compound & symmetry & system & theory & result \\
\hline
monoclinic CaGe2O5 & - & copper replacing calcium, 1 in every 4 substituted & GGA-PBEsol & unit-cell parameter a 6.443 Å; lattice constant b 8.732 Å; cell length c 6.936 Å; average distance from the dopant site to its 7 nearest neighbors 2.349 Å; relative change in volume per atom -2.366 % \\
ordered Mg0.5Zn0.5Sc2Ag & R-3m & lead replacing magnesium, 1 in every 4 substituted & r²SCAN & unit-cell parameter a 4.872 Å; cell length c 23.82 Å; average distance from the dopant site to its 14 nearest neighbors 3.240 Å; relative change in volume per atom 0.458 % \\
BaSr2S3 & P-3m1 & - & r²SCAN & unit-cell parameter a 4.359 Å; cell length c 10.71 Å \\
SiS (silicon monosulfide) & - & ultrathin sheet & r²SCAN & unit-cell parameter a 3.316 Å; lattice constant b 3.957 Å; distance between the outermost atomic planes 4.059 Å \\